Calculated properties

crystal & symmetry & case & theory & result \\
\hline
Pb3ZrTi2O9 & Pmm2 & (100)-plane biaxial strain: +1% & DFT-r2SCAN & longest Pb bond length in the first coordination shell 2.915 Å; strain perpendicular to the (100) plane -0.755 % \\
Pb3S2Se & Immm & uniaxial [100] strain of +0.75% & DFT-PBEsol & longest Pb bond length in the first coordination shell 3.043 Å; ⟨ε_⊥⟩ -0.242 % \\
Ti2CdPb & Pmmm & (001)-plane biaxial strain: +1.5% & DFT-PBE & longest Pb bond length in the first coordination shell 3.131 Å; strain perpendicular to the (001) plane -1.010 % \\
Pb2HfTiO6 & Pmm2 & (001)-plane biaxial strain: -0.8% & DFT-PBE & longest Pb bond length in the first coordination shell 2.905 Å; strain perpendicular to the (001) plane 1.685 % \\